Computed values

wurtzite GaN (P63mc), Ru on Ga's site, charge 0, spin 1/2, about Cs symmetry, nucleus: Ga with 4 N at 1.91 to 1.95 Å, 3.25 Å from the atom with the most spin, mean of 2 alike by HSE06 (remark: the isotropic part lacks core polarization) -> isotropic ⁶⁹Ga hyperfine coupling a 22.1 MHz, axial ⁶⁹Ga hyperfine coupling b (A∥ = a + 2b) 2.90 MHz